Simulation summary

r²SCAN run on 4H-silicon carbide [P6_3mc, no. 186], fluorine–scandium complex (F_{i}–Sc_{Si}), 4H polytype, charge 0, C1 symmetry, atom: the defect's F, with 1 C and 1 Sc as neighbours finished: Einstein wavenumber ν̃_E in the stiffest direction with the remaining atoms held fixed = 847 cm^-1, Einstein wavenumber along the intermediate principal axis (all other atoms fixed) = 166 cm^-1, single-atom vibrational frequency in the softest direction with all other atoms frozen = 131 cm^-1